DFT results

When hexagonal B4N3As (P-6m2) is calculated with MACE-MPA-0+D3(BJ) (machine-learned potential), the lowest Γ-point phonon frequency excluding acoustic modes (imaginary reported as negative) is -635.6 1/cm.